Computed values

compound  space group  case  theory  theoretical E_gap [eV]  experiment
Ga₃PAs₂  Cm, monoclinic  +2% uniaxial strain along [010], other dimensions held  PBE+D3  0.43  -
Li2InGa  P63/mmc  at 2 GPa  LDA  0.00  -
rhombohedral elemental antimony  -  at 6 GPa  PBE+SOC  0.00  Sb (amorphous) at ambient pressure: band gap = 0.1 eV
anti-CdCl2-type cesium monoxide  R3̄m, rhombohedral  -2.4% biaxial strain in the (0001) plane  HSE06@PBE  2.40  Cs2O (R-3m): band gap = 2.0 eV (n-type)